adsorbate-free Si(001)-(2x1), band of the wag of AsH2 bonded to Si (one mode per cell) at the reacting site after the step AsH3(g) → AsH2* + H* (at the two atoms of one dimer (bare Si and bare Ge)), simulation cell of 2.4 nm²
functional: r2SCAN+rVV10
remark: not checked against measurements; this method's intensities are noisy on Si and Ge, and weak ones by twofold or more; the product may have lower forms
infrared intensity (per cell, field normal to the surface): 5.7 km/mol

amorphous SiO2 surface model (OH coverage = 4.1 nm⁻²), band of the Si-H stretch of SiH bonded to two Cl and O (one mode per cell) at the reacting site after the step O-H* + SiHCl3 → O-SiHCl2* + HCl, simulation cell of 1.5 nm²
functional: r2SCAN+rVV10
remark: not checked against measurements; one small patch, and a learned potential made the glass; the product may have lower forms
infrared intensity (per cell, field normal to the surface): 12 km/mol